Calculated properties

Ag2 Ba1 F8 Ti1 (P2/m) (biaxial ε<sub>∥</sub> = +0.75%, (100) plane) was studied in r²SCAN, where its lattice constant a equals 4.497 Å, its lattice constant b equals 7.665 Å, its lattice constant c equals 5.550 Å, its density equals 4.824 g/cm³, its mean distance to the nearest neighbour equals 2.106 Å and its strain normal to the (100) plane equals -0.560 %.